{"formula": "V4CP2N", "sg": "P-3m1", "case": "neutral N-on-P antisite, 32-atom cell, from the pure elements", "xc": "mBEEF", "remark": "doubtful: it includes the strain energy of another functional's geometry", "formation energy [eV]": 1.0}
{"formula": "Cu3Sn", "sg": "I4/mmm", "case": "neutral Sn vacancy, 32-atom cell, Sn-rich", "xc": "PET-OMat-S (machine-learned potential)", "formation energy [eV]": 1.2}
{"formula": "Y₂Pt₃AuGa₄", "sg": "P-4m2", "case": "neutral Pt vacancy defect (v_Pt) (4-fold site), 30-site supercell, all Δμ = 0 relative to the elemental phases", "xc": "MS-PBEl", "remark": "doubtful: it includes the strain energy of another functional's geometry", "formation energy [eV]": 1.6}
{"formula": "iodine", "sg": "C2", "case": "neutral lattice vacancy (v_I) (site 3 of 4), 24-site supercell, all Δμ = 0 relative to the elemental phases", "xc": "rVV10", "formation energy [eV]": 0.8}
{"formula": "Sc₉Ga₃O₂", "sg": "P-3m1", "case": "neutral Sc vacancy defect (v_Sc) (14-fold site), 28-site supercell, all Δμ = 0 relative to the elemental phases", "xc": "DFT-HSE06", "remark": "doubtful: it includes the strain energy of another functional's geometry", "formation energy [eV]": 0.7}
{"formula": "FeGaAl", "sg": "I4mm", "case": "neutral Al-on-Fe antisite, 27-atom cell, from the pure elements", "xc": "r2SCAN+rVV10", "remark": "doubtful: the cell, or its vacuum, may be too small for this result", "formation energy [eV]": 1.4}
{"formula": "RuOsTe4", "sg": "P2/m", "case": "neutral Te-on-Os antisite, 24-atom cell, from the pure elements", "xc": "DFT-PBEsol", "formation energy [eV]": 3.8}
{"formula": "ScZr₂InN", "sg": "P4/mmm", "case": "neutral N vacancy defect (v_N), 30-site supercell, all Δμ = 0 relative to the elemental phases", "xc": "MACE-MPA-0 (machine-learned potential)", "formation energy [eV]": 4.4}